cubic MgTb (space group Pm-3m) was studied in r2SCAN, with independent particles, where its film's extinction coefficient k at 193 nm equals 2.08 and its film's refractive index n at 193 nm equals 1.12.

Within r2SCAN, with independent particles, Mg2ZrCu (space group I4/mmm) is found to have a film's extinction coefficient k at 193 nm of 2.30, a film's refractive index n at 193 nm of 0.80 and a thickness for an optical density of 3 at 193 nm of 50 nm.

tetragonal Cd12Nd (space group I4/mmm) was studied in r2SCAN, with independent particles, where its film's extinction coefficient k at 193 nm equals 1.58 and its film's refractive index n at 193 nm equals 0.26.

orthorhombic Cd3Ni2Ho2 (space group Cmmm) was studied in r2SCAN, with independent particles, where its film's extinction coefficient k at 193 nm equals 1.69, its film's refractive index n at 193 nm equals 0.72 and its thickness for an optical density of 3 at 193 nm equals 68 nm.

monoclinic Bi3TeSe6 (space group P2_1/m) was studied in r2SCAN+rVV10, with independent particles, where its film's extinction coefficient k at 193 nm equals 1.60 and its film's refractive index n at 193 nm equals 1.00.

Within r2SCAN, with independent particles, RbAu3Cd5 (space group Cmcm) is found to have a film's extinction coefficient k at 193 nm of 1.12 and a film's refractive index n at 193 nm of 0.75.

trigonal Sr6N3ClF2 (space group P-3m1) was studied in r2SCAN with the gap of HSE06, with independent particles, where its film's extinction coefficient k at 193 nm equals 0.86 and its film's refractive index n at 193 nm equals 1.75.

rhombohedral RhNi3Pr2 (space group R-3m) was studied in r2SCAN, with independent particles, where its film's extinction coefficient k at 193 nm equals 1.99, its film's refractive index n at 193 nm equals 0.96 and its thickness for an optical density of 3 at 193 nm equals 57 nm.

Within r2SCAN, with independent particles, hexagonal BiSnMg14 (space group P-6m2) is found to have a film's extinction coefficient k at 193 nm of 1.60 and a film's refractive index n at 193 nm of 0.17.

SmPdGa (space group Pnma) was studied in r2SCAN, with independent particles, where its film's extinction coefficient k at 193 nm equals 1.64 and its film's refractive index n at 193 nm equals 1.25.

Within r2SCAN, with independent particles, cubic Ni21Ge2B6 (space group Fm-3m) is found to have a film's extinction coefficient k at 193 nm of 1.97, a film's refractive index n at 193 nm of 1.47 and a thickness for an optical density of 3 at 193 nm of 55 nm.

Within r2SCAN, with independent particles, tetragonal Mo4N3 (space group I4/mmm) is found to have a film's extinction coefficient k at 193 nm of 1.86 and a film's refractive index n at 193 nm of 1.65.